DFT results

mBEEF predicts that a (3 1 1) slab of Ir2Si (space group Fm-3m, cubic) (d_slab = 11.8 Å) has a calculated band gap of 0.0 eV. SOGGA predicts that Pd2NiAu3Sn6 (space group C2/m, monoclinic) has a calculated band gap of 0.0 eV. PBEsol+DMFT gives a (1 0 0) slab of MnFe2Ni (space group I4/mmm, tetragonal) (d_slab = 3.5 Å) a calculated band gap of 0.0 eV. HSEsol gives a (1 0 1) slab of Rb2TeAt6 (space group I4/m, tetragonal) (d_slab = 6.7 Å) a calculated band gap of 2.1 eV. HSE06 gives a (1 0 1) slab of Mg5Pt3 (space group I4/mcm, tetragonal) (d_slab = 9.4 Å) a calculated band gap of 0.0 eV. HSE12s gives a (100)-oriented slab of Cr5Mn (approximately 13 Å thick, {100} in cubic notation, with molybdenum replacing the outermost chromium) a calculated band gap of 0.0 eV. WC predicts that a (11-20) slab of MgScS2 (space group R-3m, rhombohedral) (d_slab = 5.4 Å) has a calculated band gap of 0.0 eV. HSE12s predicts that Y2RuCo (space group Fm-3m, cubic) has a calculated band gap of 0.0 eV. HSE06 predicts that ordered Ga0.6Al0.4P0.6Sb0.4 (space group Imm2, orthorhombic) has a calculated band gap of 1.0 eV. PBEsol gives Zr6MnAu (space group Cmmm) a calculated band gap of 0.0 eV. r2SCAN+rVV10+SOC gives a (1 0 0) slab of Ca2MgPt2 (space group Immm, orthorhombic) (d_slab = 4.3 Å) a calculated band gap of 0.0 eV. r²SCAN predicts that Ba2MgAs2 (space group Cmc2_1, orthorhombic) has a calculated band gap of 1.2 eV.